Simulation summary

According to scalar-relativistic r²SCAN, an isolated pair of neutral V and Mn atoms (lowest electronic state found, the interaction energy over the bare nuclei's repulsion) (remark: not checked against measurements) has a Coulomb screening function at an internuclear distance of 0.5 Å of 0.0633, a Coulomb screening function at an internuclear distance of 0.6 Å of 0.0382 and a Coulomb screening function at an internuclear distance of 0.7 Å of 0.0232.
At the scalar-relativistic r²SCAN level, the C + Y system (two neutral atoms in free space) (lowest-lying state found, rV(r)/(Z_1Z_2) in atomic units) (remark: not checked against measurements) shows a Coulomb screening function at an internuclear distance of 0.9 Å of 0.0172, a Coulomb screening function at an internuclear distance of 1 Å of 0.0111, a Coulomb screening function at an internuclear distance of 1.1 Å of 0.00691, a Coulomb screening function at an internuclear distance of 1.2 Å of 0.00401, a Coulomb screening function at an internuclear distance of 1.3 Å of 0.00202 and a Coulomb screening function at an internuclear distance of 1.4 Å of 0.000627.
According to scalar-relativistic r²SCAN, the Sr + Tl system (two neutral atoms in free space) (lowest-lying state found, rV(r)/(Z_1Z_2) in atomic units) (remark: not checked against measurements; lacks spin-orbit coupling, which matters here) has a Coulomb screening function at an internuclear distance of 3 Å of -3.46e-05.
At the scalar-relativistic r²SCAN level, the C + Mg system (two neutral atoms in free space) (lowest-lying state found, rV(r)/(Z_1Z_2) in atomic units) (remark: not checked against measurements) shows a Coulomb screening function at an internuclear distance of 0.3 Å of 0.234, a Coulomb screening function at an internuclear distance of 0.35 Å of 0.192, a Coulomb screening function at an internuclear distance of 0.4 Å of 0.158, a Coulomb screening function at an internuclear distance of 0.45 Å of 0.129, a Coulomb screening function at an internuclear distance of 0.5 Å of 0.106 and a Coulomb screening function at an internuclear distance of 0.6 Å of 0.0725.
At the scalar-relativistic r²SCAN level, the In + Tl system (two neutral atoms in free space) (lowest-lying state found, rV(r)/(Z_1Z_2) in atomic units) (remark: not checked against measurements; lacks spin-orbit coupling, which matters here) shows a Coulomb screening function at an internuclear distance of 1.2 Å of 0.00303, a Coulomb screening function at an internuclear distance of 1.3 Å of 0.00214, a Coulomb screening function at an internuclear distance of 1.4 Å of 0.00149, a Coulomb screening function at an internuclear distance of 1.5 Å of 0.00104, a Coulomb screening function at an internuclear distance of 1.6 Å of 0.000714 and a Coulomb screening function at an internuclear distance of 1.8 Å of 0.000325.
At the scalar-relativistic r²SCAN level, an isolated pair of neutral Mn and Ir atoms (lowest electronic state found, the interaction energy over the bare nuclei's repulsion) (remark: not checked against measurements) shows a Coulomb screening function at an internuclear distance of 0.7 Å of 0.0179, a Coulomb screening function at an internuclear distance of 0.8 Å of 0.0115 and a Coulomb screening function at an internuclear distance of 0.9 Å of 0.00751.
At the scalar-relativistic r²SCAN level, the F + Ni system (two neutral atoms in free space) (lowest-lying state found, rV(r)/(Z_1Z_2) in atomic units) (remark: not checked against measurements) shows a Coulomb screening function at an internuclear distance of 0.125 Å of 0.414, a Coulomb screening function at an internuclear distance of 0.15 Å of 0.358, a Coulomb screening function at an internuclear distance of 0.2 Å of 0.270, a Coulomb screening function at an internuclear distance of 0.25 Å of 0.211, a Coulomb screening function at an internuclear distance of 0.3 Å of 0.170 and a Coulomb screening function at an internuclear distance of 0.35 Å of 0.137.
At the scalar-relativistic r²SCAN level, an isolated pair of neutral Ne and Ru atoms (lowest electronic state found, the interaction energy over the bare nuclei's repulsion) (remark: not checked against measurements) shows a Coulomb screening function at an internuclear distance of 1.8 Å of 0.000731, a Coulomb screening function at an internuclear distance of 2 Å of 0.000367, a Coulomb screening function at an internuclear distance of 2.2 Å of 0.000191, a Coulomb screening function at an internuclear distance of 2.4 Å of 0.000102, a Coulomb screening function at an internuclear distance of 2.6 Å of 5.42e-05 and a Coulomb screening function at an internuclear distance of 2.8 Å of 2.74e-05.
At the scalar-relativistic r²SCAN level, the O + Y system (two neutral atoms in free space) (lowest-lying state found, rV(r)/(Z_1Z_2) in atomic units) (remark: not checked against measurements) shows a Coulomb screening function at an internuclear distance of 0.45 Å of 0.0884, a Coulomb screening function at an internuclear distance of 0.5 Å of 0.0732, a Coulomb screening function at an internuclear distance of 0.6 Å of 0.0508, a Coulomb screening function at an internuclear distance of 0.7 Å of 0.0343, a Coulomb screening function at an internuclear distance of 0.8 Å of 0.0223 and a Coulomb screening function at an internuclear distance of 0.9 Å of 0.0141.
According to scalar-relativistic r²SCAN, an isolated pair of neutral Mn and Bi atoms (lowest electronic state found, the interaction energy over the bare nuclei's repulsion) (remark: not checked against measurements; lacks spin-orbit coupling, which matters here) has a Coulomb screening function at an internuclear distance of 1 Å of 0.00666, a Coulomb screening function at an internuclear distance of 1.1 Å of 0.00484, a Coulomb screening function at an internuclear distance of 1.2 Å of 0.00349, a Coulomb screening function at an internuclear distance of 1.3 Å of 0.00251, a Coulomb screening function at an internuclear distance of 1.4 Å of 0.00179 and a Coulomb screening function at an internuclear distance of 1.5 Å of 0.00125.
At the scalar-relativistic r²SCAN level, the P + Rb system (two neutral atoms in free space) (lowest-lying state found, rV(r)/(Z_1Z_2) in atomic units) (remark: not checked against measurements) shows a Coulomb screening function at an internuclear distance of 1.8 Å of 0.00106, a Coulomb screening function at an internuclear distance of 2 Å of 0.000558, a Coulomb screening function at an internuclear distance of 2.2 Å of 0.000261, a Coulomb screening function at an internuclear distance of 2.4 Å of -6.85e-05 and a Coulomb screening function at an internuclear distance of 2.6 Å of -0.000270.
At the scalar-relativistic r²SCAN level, the Ga + Y system (two neutral atoms in free space) (lowest-lying state found, rV(r)/(Z_1Z_2) in atomic units) (remark: not checked against measurements) shows a Coulomb screening function at an internuclear distance of 0.7 Å of 0.0236, a Coulomb screening function at an internuclear distance of 0.8 Å of 0.0159, a Coulomb screening function at an internuclear distance of 0.9 Å of 0.0111, a Coulomb screening function at an internuclear distance of 1 Å of 0.00799, a Coulomb screening function at an internuclear distance of 1.1 Å of 0.00578 and a Coulomb screening function at an internuclear distance of 1.2 Å of 0.00417.
According to scalar-relativistic r²SCAN, the Pd + W system (two neutral atoms in free space) (lowest-lying state found, rV(r)/(Z_1Z_2) in atomic units) (remark: not checked against measurements; lacks spin-orbit coupling, which matters here) has a Coulomb screening function at an internuclear distance of 1.8 Å of 7.57e-05, a Coulomb screening function at an internuclear distance of 2 Å of -4.76e-05 and a Coulomb screening function at an internuclear distance of 2.2 Å of -9.62e-05.
According to scalar-relativistic r²SCAN, an isolated pair of neutral Sc and Se atoms (lowest electronic state found, the interaction energy over the bare nuclei's repulsion) (remark: not checked against measurements) has a Coulomb screening function at an internuclear distance of 2 Å of -0.000739.
At the scalar-relativistic r²SCAN level, an isolated pair of neutral H and Cd atoms (lowest electronic state found, the interaction energy over the bare nuclei's repulsion) (remark: not checked against measurements) shows a Coulomb screening function at an internuclear distance of 0.25 Å of 0.229, a Coulomb screening function at an internuclear distance of 0.3 Å of 0.187, a Coulomb screening function at an internuclear distance of 0.35 Å of 0.152, a Coulomb screening function at an internuclear distance of 0.4 Å of 0.123, a Coulomb screening function at an internuclear distance of 0.45 Å of 0.0990 and a Coulomb screening function at an internuclear distance of 0.5 Å of 0.0801.
According to scalar-relativistic r²SCAN, the Ca + Rh system (two neutral atoms in free space) (lowest-lying state found, rV(r)/(Z_1Z_2) in atomic units) (remark: not checked against measurements) has a Coulomb screening function at an internuclear distance of 2 Å of -0.000352.
According to scalar-relativistic r²SCAN, the V + Tl system (two neutral atoms in free space) (lowest-lying state found, rV(r)/(Z_1Z_2) in atomic units) (remark: not checked against measurements) has a Coulomb screening function at an internuclear distance of 0.3 Å of 0.116, a Coulomb screening function at an internuclear distance of 0.35 Å of 0.0902, a Coulomb screening function at an internuclear distance of 0.4 Å of 0.0704, a Coulomb screening function at an internuclear distance of 0.45 Å of 0.0559, a Coulomb screening function at an internuclear distance of 0.5 Å of 0.0452 and a Coulomb screening function at an internuclear distance of 0.6 Å of 0.0300.
According to scalar-relativistic r²SCAN, the Pd + La system (two neutral atoms in free space) (lowest-lying state found, rV(r)/(Z_1Z_2) in atomic units) (remark: not checked against measurements) has a Coulomb screening function at an internuclear distance of 0.8 Å of 0.0145, a Coulomb screening function at an internuclear distance of 0.9 Å of 0.0102 and a Coulomb screening function at an internuclear distance of 1 Å of 0.00691.
At the scalar-relativistic r²SCAN level, the Hf + Os system (two neutral atoms in free space) (lowest-lying state found, rV(r)/(Z_1Z_2) in atomic units) (remark: not checked against measurements; lacks spin-orbit coupling, which matters here) shows a Coulomb screening function at an internuclear distance of 1.8 Å of -6.76e-05 and a Coulomb screening function at an internuclear distance of 2 Å of -0.000128.
According to scalar-relativistic r²SCAN, the B + Pd system (two neutral atoms in free space) (lowest-lying state found, rV(r)/(Z_1Z_2) in atomic units) (remark: not checked against measurements) has a Coulomb screening function at an internuclear distance of 0.9 Å of 0.0138, a Coulomb screening function at an internuclear distance of 1 Å of 0.00834, a Coulomb screening function at an internuclear distance of 1.1 Å of 0.00469, a Coulomb screening function at an internuclear distance of 1.2 Å of 0.00223, a Coulomb screening function at an internuclear distance of 1.3 Å of 0.000542 and a Coulomb screening function at an internuclear distance of 1.4 Å of -0.000617.
According to scalar-relativistic r²SCAN, the Al + K system (two neutral atoms in free space) (lowest-lying state found, rV(r)/(Z_1Z_2) in atomic units) (remark: not checked against measurements) has a Coulomb screening function at an internuclear distance of 2.6 Å of -6.84e-05 and a Coulomb screening function at an internuclear distance of 2.8 Å of -0.000315.
At the scalar-relativistic r²SCAN level, the He + Fe system (two neutral atoms in free space) (lowest-lying state found, rV(r)/(Z_1Z_2) in atomic units) (remark: not checked against measurements) shows a Coulomb screening function at an internuclear distance of 0.6 Å of 0.0556, a Coulomb screening function at an internuclear distance of 0.7 Å of 0.0389, a Coulomb screening function at an internuclear distance of 0.8 Å of 0.0272, a Coulomb screening function at an internuclear distance of 0.9 Å of 0.0188, a Coulomb screening function at an internuclear distance of 1 Å of 0.0129 and a Coulomb screening function at an internuclear distance of 1.1 Å of 0.00905.
According to scalar-relativistic r²SCAN, an isolated pair of neutral Zn and La atoms (lowest electronic state found, the interaction energy over the bare nuclei's repulsion) (remark: not checked against measurements; r2SCAN's free La atom has a configuration that isn't the lowest in CCSD(T)) has a Coulomb screening function at an internuclear distance of 1 Å of 0.00691, a Coulomb screening function at an internuclear distance of 1.1 Å of 0.00489, a Coulomb screening function at an internuclear distance of 1.2 Å of 0.00353, a Coulomb screening function at an internuclear distance of 1.3 Å of 0.00257, a Coulomb screening function at an internuclear distance of 1.4 Å of 0.00187 and a Coulomb screening function at an internuclear distance of 1.5 Å of 0.00136.
According to scalar-relativistic r²SCAN, an isolated pair of neutral In and Hf atoms (lowest electronic state found, the interaction energy over the bare nuclei's repulsion) (remark: not checked against measurements) has a Coulomb screening function at an internuclear distance of 0.9 Å of 0.00740 and a Coulomb screening function at an internuclear distance of 1 Å of 0.00515.
According to scalar-relativistic r²SCAN, the He + Sr system (two neutral atoms in free space) (lowest-lying state found, rV(r)/(Z_1Z_2) in atomic units) (remark: not checked against measurements) has a Coulomb screening function at an internuclear distance of 0.3 Å of 0.187, a Coulomb screening function at an internuclear distance of 0.35 Å of 0.158, a Coulomb screening function at an internuclear distance of 0.4 Å of 0.135, a Coulomb screening function at an internuclear distance of 0.45 Å of 0.114, a Coulomb screening function at an internuclear distance of 0.5 Å of 0.0961 and a Coulomb screening function at an internuclear distance of 0.6 Å of 0.0686.
According to scalar-relativistic r²SCAN, the Cr + W system (two neutral atoms in free space) (lowest-lying state found, rV(r)/(Z_1Z_2) in atomic units) (remark: not checked against measurements; lacks spin-orbit coupling, which matters here) has a Coulomb screening function at an internuclear distance of 1.6 Å of 5.58e-05, a Coulomb screening function at an internuclear distance of 1.8 Å of -9.35e-05 and a Coulomb screening function at an internuclear distance of 2 Å of -0.000139.
At the scalar-relativistic r²SCAN level, the Ge + Cs system (two neutral atoms in free space) (lowest-lying state found, rV(r)/(Z_1Z_2) in atomic units) (remark: not checked against measurements) shows a Coulomb screening function at an internuclear distance of 0.7 Å of 0.0233, a Coulomb screening function at an internuclear distance of 0.8 Å of 0.0162, a Coulomb screening function at an internuclear distance of 0.9 Å of 0.0113, a Coulomb screening function at an internuclear distance of 1 Å of 0.00804, a Coulomb screening function at an internuclear distance of 1.1 Å of 0.00589 and a Coulomb screening function at an internuclear distance of 1.2 Å of 0.00439.
According to scalar-relativistic r²SCAN, the Na + Mo system (two neutral atoms in free space) (lowest-lying state found, rV(r)/(Z_1Z_2) in atomic units) (remark: not checked against measurements) has a Coulomb screening function at an internuclear distance of 1.8 Å of 0.00117, a Coulomb screening function at an internuclear distance of 2 Å of 0.000618, a Coulomb screening function at an internuclear distance of 2.2 Å of 0.000268, a Coulomb screening function at an internuclear distance of 2.4 Å of 3.74e-05 and a Coulomb screening function at an internuclear distance of 2.6 Å of -0.000114.
According to scalar-relativistic r²SCAN, the Al + Hf system (two neutral atoms in free space) (lowest-lying state found, rV(r)/(Z_1Z_2) in atomic units) (remark: not checked against measurements; lacks spin-orbit coupling, which matters here) has a Coulomb screening function at an internuclear distance of 1.5 Å of 0.00153, a Coulomb screening function at an internuclear distance of 1.6 Å of 0.00107, a Coulomb screening function at an internuclear distance of 1.8 Å of 0.000464, a Coulomb screening function at an internuclear distance of 2 Å of 0.000121, a Coulomb screening function at an internuclear distance of 2.2 Å of -0.000125 and a Coulomb screening function at an internuclear distance of 2.4 Å of -0.000289.
According to scalar-relativistic r²SCAN, the Sb + Xe system (two neutral atoms in free space) (lowest-lying state found, rV(r)/(Z_1Z_2) in atomic units) (remark: not checked against measurements) has a Coulomb screening function at an internuclear distance of 3.75 Å of 5.44e-06 and a Coulomb screening function at an internuclear distance of 4 Å of 1.64e-06.
According to scalar-relativistic r²SCAN, an isolated pair of neutral V and Ga atoms (lowest electronic state found, the interaction energy over the bare nuclei's repulsion) (remark: not checked against measurements) has a Coulomb screening function at an internuclear distance of 0.6 Å of 0.0375, a Coulomb screening function at an internuclear distance of 0.7 Å of 0.0255 and a Coulomb screening function at an internuclear distance of 0.8 Å of 0.0181.
According to scalar-relativistic r²SCAN, an isolated pair of neutral Co and Tl atoms (lowest electronic state found, the interaction energy over the bare nuclei's repulsion) (remark: not checked against measurements; r2SCAN's free Co atom has a configuration that isn't the lowest in CCSD(T); lacks spin-orbit coupling, which matters here) has a Coulomb screening function at an internuclear distance of 1.6 Å of 0.000636, a Coulomb screening function at an internuclear distance of 1.8 Å of 0.000231, a Coulomb screening function at an internuclear distance of 2 Å of 2.4e-05, a Coulomb screening function at an internuclear distance of 2.2 Å of -8.74e-05 and a Coulomb screening function at an internuclear distance of 2.4 Å of -0.000143.